First-principles data

When a polar o-phase (Pca21) ZrO2 (010) film with 6 layers of metal ions and vacuum on both sides (polar axis c, 2×1 cell, bare, doped with 1 Ti for Zr per 54 Å² cell, dopants in the second cation layer) is calculated with PBEsol on r2SCAN+rVV10 geometries (remark: not checked against measurements), the E_sol (from rutile TiO2, releasing m-ZrO2) is -0.292 eV per Ti and the doping-induced change in the vacuum level difference (dopant-side surface minus opposite surface) is -0.17 eV.